transition-state theory on rev-vdW-DF2//r2SCAN+rVV10 gives the reaction HfI4 → HfI4* (between the inhibitors) at a full inhibitor layer of acetylacetone (enol) (bound by Hacac → C5H7O2* + ½ H2; 2.7 per nm²) on bare Cu(111) (1.48 nm² cell, gas at 10 Pa) (remark: not checked against measurements; from a constrained structure, not a true saddle; the inhibitors move aside, over an unknown barrier; the top may be a constrained point on the way into the layer; with estimated vibrations) a log10 k_fwd (k_fwd in s⁻¹, adsorbed reactant) at 250 °C of 8.9.
transition-state theory on rev-vdW-DF2//r2SCAN+rVV10 predicts that the reaction O-H* + MoO2Br2 → O-MoOBr2(OH)* on a-SiO2 with an OH site density of 4.1 sites/nm² (cell footprint 1.45 nm², gas pressure set to 10 Pa) (remark: this method missed its lab check on sticking probabilities; one patch of a glass that a learned potential made; the slab has a lower form; with estimated vibrations) has a log10 k_fwd (k_fwd in s⁻¹, adsorbed reactant) at 250 °C of 7.5.
transition-state theory on HSE06-D3(BJ)//r2SCAN+rVV10 predicts that the reaction N-H* + Hf(MeCp)2Me(OMe) → N-Hf(MeCp)2(OMe)* + CH4 (Hf(MeCp)2Me(OMe) = methoxo(methyl)bis(methylcyclopentadienyl)hafnium) at a full inhibitor layer of acetic acid (bound by AcOH + NH2* → C2H3O2* + NH3; 4.3 per nm²) on non-crystalline Si3N4 with 4.3 surface NH2 and 4.3 surface NH per square nanometer (cell footprint 1.16 nm², gas pressure set to 10 Pa) (remark: not checked against measurements; a spectator ligand has slipped on or left its metal; its edge-sharing tetrahedra may be unusually reactive; one patch of a glass that a learned potential made; the slab has a lower form; with estimated vibrations) has a log10 k_fwd (k_fwd in s⁻¹, adsorbed reactant) at 250 °C of -15.7.
transition-state theory on rev-vdW-DF2//r2SCAN+rVV10 predicts that the reaction Ru(tmm)(CO)3 → Ru(tmm)(CO)3* (between the inhibitors; Ru(tmm)(CO)3 = tricarbonyl(trimethylenemethane)ruthenium) at a full inhibitor layer of ethanol (bound by EtOH → C2H5O* + ½ H2; 5.9 per nm²) on bare Mo(110) (1.54 nm² cell, gas at 10 Pa) (remark: not checked against measurements; from a constrained structure, not a true saddle; the inhibitors move aside, over an unknown barrier; the top may be a constrained point on the way into the layer; with estimated vibrations) has a log10 k_fwd (k_fwd in s⁻¹, adsorbed reactant) at 250 °C of -1.4.
transition-state theory on optB88-vdW//r2SCAN+rVV10 predicts that the reaction RuO4 → RuO3* + O* at a full inhibitor layer of HCOOH (bound by HCOOH → CHO2* + ½ H2; 7.6 per nm²) on clean ruthenium (0001) surface (cell footprint 1.57 nm², gas pressure set to 10 Pa) (remark: not checked against measurements; from a constrained structure, not a true saddle; other bonds change too; the top may be a constrained point on the way into the layer; with estimated vibrations) has a log10 k_fwd (k_fwd in s⁻¹, adsorbed reactant) at 250 °C of 0.5.
transition-state theory on ωB97M-V//r2SCAN+rVV10 gives the reaction O-H* + HfCp(NMe2)3 → O-Hf(C5H5)(NMe2)2* + HNMe2 (HfCp(NMe2)3 = (cyclopentadienyl)tris(dimethylamido)hafnium) at a full inhibitor layer of hexanethiol (bound by HexSH + OH* → C6H13S* + H2O; 4.2 per nm²) on a-HfO2 with an OH site density of 6.7 sites/nm² (cell footprint 1.19 nm², gas pressure set to 10 Pa) (remark: not checked against measurements; from a constrained structure, not a true saddle; one patch of a glass that a learned potential made; with estimated vibrations) a log10 k_fwd (k_fwd in s⁻¹, adsorbed reactant) at 250 °C of -38.6.
transition-state theory on optB88-vdW//r2SCAN+rVV10 gives the reaction CoCp(CO)2 → C7H4CoO2* + H* (by C-H scission; CoCp(CO)2 = dicarbonyl(cyclopentadienyl)cobalt) on clean tungsten (110) surface (cell footprint 1.13 nm², gas pressure set to 10 Pa) (remark: r2SCAN+rVV10 missed its lab check on sticking probabilities; the adsorbed molecule has a nearly broken bond; with estimated vibrations) a log10 k_fwd (k_fwd in s⁻¹, adsorbed reactant) at 250 °C of 3.6.
transition-state theory on ωB97M-V//r2SCAN+rVV10 gives the reaction O-[C4H12NSi]* + AlMe3 → O-AlMe2* + [C4H12NSi]Me (AlMe3 = trimethylaluminium) at a full inhibitor layer of bis(dimethylamino)dimethylsilane (bound by SiMe2(NMe2)2 + H* → SiC4H12N* + C2H7N; 1.8 per nm²) on amorphous Al2O3 with 7.2 OH per nm² (1.11 nm² cell, gas at 10 Pa) (remark: not checked against measurements; from a constrained structure, not a true saddle; one patch of a glass that a learned potential made; the slab has a lower form; with estimated vibrations) a log10 k_fwd (k_fwd in s⁻¹, adsorbed reactant) at 250 °C of -5.1.
transition-state theory on ωB97M-V//r2SCAN+rVV10 gives the reaction [C2H3O2]H* + Ru(EtCp)2 → [C2H3O2]Ru(EtCp)* + EtCpH (Ru(EtCp)2 = bis(ethylcyclopentadienyl)ruthenium) at a full inhibitor layer of acetic acid (bound by AcOH + OH* → C2H3O2* + H2O; 3.9 per nm²), less one molecule per cell, on amorphous Ta2O5 with 4.7 OH per nm² (1.27 nm² cell, gas at 10 Pa) (remark: not checked against measurements; from a constrained structure, not a true saddle; one patch of a glass that a learned potential made; the slab has a lower form; with estimated vibrations) a log10 k_fwd (k_fwd in s⁻¹, adsorbed reactant) at 250 °C of -13.0.
transition-state theory on HSE06-D3(BJ)//r2SCAN+rVV10 gives the reaction Si-H* + Hf(NMe2)4 → Si-Hf(NMe2)3* + HNMe2 (Hf(NMe2)4 = tetrakis(dimethylamido)hafnium) on hydrogen-passivated Si0.5Ge0.5(100)-(2×1) surface with a single H on every dimer atom (cell footprint 1.22 nm², gas pressure set to 10 Pa) (remark: r2SCAN+rVV10 missed its lab check on sticking probabilities; a lower path may exist; one random arrangement of the alloy; with estimated vibrations) a log10 k_fwd (k_fwd in s⁻¹, adsorbed reactant) at 250 °C of 7.3.
transition-state theory on optB88-vdW//r2SCAN+rVV10 gives the reaction imidazole → N2C3H3* + H* (by N-H scission, with the H going to the surface's N) on clean TiN(100) surface (cell footprint 1.16 nm², gas pressure set to 10 Pa) (remark: r2SCAN+rVV10 missed its lab check on sticking probabilities; its electronic state is in doubt; with estimated vibrations) a log10 k_fwd (k_fwd in s⁻¹, adsorbed reactant) at 250 °C of 5.1.
transition-state theory on HSE06-D3(BJ)//r2SCAN+rVV10 predicts that the reaction MoCl5 → MoCl4* + Cl* at a full inhibitor layer of acetylacetone (enol) (bound by Hacac + OH* → C5H7O2* + H2O; 3.0 per nm²) on hydroxylated (-111) surface of monoclinic ZrO2, with 4.5 bridging OH groups per nm² (cell footprint 1.33 nm², gas pressure set to 10 Pa) (remark: not checked against measurements; an unconfirmed saddle; the adsorbed precursor is ionized, so this holds only at about one per cell; with estimated vibrations) has a log10 k_fwd (k_fwd in s⁻¹, adsorbed reactant) at 400 °C of 8.3.
transition-state theory on optB88-vdW//r2SCAN+rVV10 gives the reaction Hf(NMe2)4 → Hf(NMe2)3* + NMe2* (Hf(NMe2)4 = tetrakis(dimethylamido)hafnium) at a full inhibitor layer of trimethoxy(propyl)silane (bound by Si(nPr)(OMe)3 → SiC6H15O3* + ½ H2; 1.8 per nm²) on bare Pt(111) (1.67 nm² cell, gas at 10 Pa) (remark: not checked against measurements; an unconfirmed saddle; with estimated vibrations) a log10 k_fwd (k_fwd in s⁻¹, adsorbed reactant) at 250 °C of 1.1.